B6P3AsSb2 in Cm, neutral interstitial As, 36-site supercell, all Δμ = 0 relative to the elemental phases by hybrid DFT (HSE06) (remark: doubtful: it includes the strain energy of another functional's geometry) -> formation energy 6.41 eV